r2SCAN+rVV10 predicts that rhombohedral NaInS$_2$(10-14) with a cubic NaCl(100) overlayer has a W$_{sep}$ of 0.595 J/m2, a shortest interfacial contact distance of 2.78 angstrom and an interface dipole barrier of -0.425 eV.